| Compound | Space group | Case | Functional | Remark | Result |
|---|---|---|---|---|---|
| Fe3Ge2 | P-6m2 | (11-20) surface, 5.9 Å film | PBEsol | - | average distance from each atom to its closest neighbor 2.357 Å; slab thickness between the outermost nuclei 4.411 Å; closest atom–atom distance 2.289 Å |
| orthorhombic Ba$_{3}$HfTi$_{2}$O$_{9}$ | Cmm2 | neutral oxygen vacancy defect (next to 2 Hf), 30-atom cell | r2SCAN | - | computed largest spacing between adjacent energy levels near the Fermi level 2.346 eV; computed E$_{LUMO}$ − E$_{HOMO}$ 0.000 eV |
| Pb$_{3}$GeSSe$_{2}$Te | - | 2D sheet | PBEsol | doubtful | ionisation energy 4.46 eV |
| 4H-plumbous iodide | P6$_{3}$mc | 2D sheet, 2 layers | r2SCAN+D3(BJ) | - | E$_{vac}$ − E$_{CBM}$ 3.72 eV |
| rhombohedral MnTiI$_{6}$ | R3 | 2D sheet, 1 layer | LDA | doubtful: it includes the strain energy of another functional's geometry | formation energy -0.85 eV atom⁻¹ |
| ordered PbSe$_{0.625}$S$_{0.375}$ | - | 2D sheet | PBE | doubtful: the cell and its end members may not have kept one structure | ΔE$_{mix}$ vs. isostructural 2D PbSe and 2D PbS 0.493 meV atom⁻¹ |
| orthorhombic ordered Sn$_{0.5}$Ge$_{0.25}$Si$_{0.25}$O$_{2}$ | Cmm2 | (010) face, 9.6 Å film | MACE-MPA-0 (machine-learned potential) | - | γ$_{surf}$ 0.93 J m-2 |
| trigonal Ni$_{2}$In$_{3}$ | P$\bar{3}$m1 | - | r2SCAN | - | density of states N(E) averaged over approximately E$_{F}$ ± 0.4 eV 0.334 states/eV per atom |